{"compound": "ZnIn", "space_group": "Pm-3m", "method": "WC+SOC", "electronic DOS in a window of about ±0.2 eV centered on the Fermi energy [states/eV per atom]": 0.396, "average v_F [10⁵ m/s]": 15.31}